First-principles data

[transition-state theory on ωB97M-V//r²SCAN+rVV10] a-SiO2 with an OH site density of 4.1 sites/nm², reaction O-H* + InMe3 → O-InMe2* + CH4 (InMe3 = trimethylindium) at a full inhibitor layer of (dimethylamino)trimethylsilane (bound by SiMe3(NMe2) + H* → SiC3H9* + C2H7N; 2.8 per nm²), surface cell area 1.45 nm², p = 10 Pa (remark: not checked against measurements; one patch of a glass that a learned potential made; the slab has a lower form; with estimated vibrations): log10 of the net rate per site in s⁻¹, ignoring competing reactions (150 °C) = -11.0, log10 of the net rate per site in s⁻¹, ignoring competing reactions (250 °C) = -9.4, log10 of the net rate per site in s⁻¹, ignoring competing reactions (350 °C) = -8.3